Simulation summary

HSE06 predicts that the (10-11) surface of La2Pd6Sn (P-3m1) (11.6 Å film) has a calculated VBM–CBM gap of 0.00 eV.
HSE06 predicts that the (010) HgPb<sub>2</sub>O<sub>2</sub>Cl<sub>2</sub> surface (C2/m, monoclinic) (slab thickness = 3.9 Å) has a calculated VBM–CBM gap of 4.02 eV.